Calculated properties

AuAsS in P2<sub>1</sub>/m, No. 11 by HSE06 with spin-orbit coupling -> spin splitting at the conduction edge in HSE06 0.000 meV, band gap with spin-orbit coupling in HSE06 0.44 eV, spin splitting at the valence edge in HSE06 0.000 meV, linear coefficient of the valence edge's spin splitting in HSE06 0.00 eV Å, linear coefficient of the conduction edge's spin splitting in HSE06 0.00 eV Å, excess of the least direct gap over the band gap with spin-orbit coupling in HSE06 0.38 eV
Sn<sub>3</sub>WO<sub>6</sub> in C2/c, No. 15 by G0W0@r2SCAN -> electrons' onset of fast impact ionisation by G0W0 6.4 eV, calculated band gap by G0W0, as the ionisation rates use it 3.21 eV, holes' onset of fast impact ionisation by G0W0 5.9 eV, lifetime of electrons 15 eV above the conduction bottom by G0W0 0.75 fs
K2VS2F in P-3m1 by r2SCAN -> volume 20.1 Å³/atom
SrLuCuS<sub>3</sub> in Cmcm, No. 63 by r2SCAN -> density 5.54 g/cm³, energy above competing phases -46 meV/atom, cohesive energy 5.05 eV/atom